DFT-HSE06 run on ZnBeSe2 (I-42d) finished: computed E_gap = 3.58 eV
DFT-HSE06 run on ZrRuPo (F-43m) finished: computed E_gap = 0.49 eV
DFT-HSE06 run on B2OS2 (P63/mmc) finished: computed E_gap = 4.12 eV
DFT-HSE06 run on Li3GeSb3Te7 (P3m1) finished: computed E_gap = 0.51 eV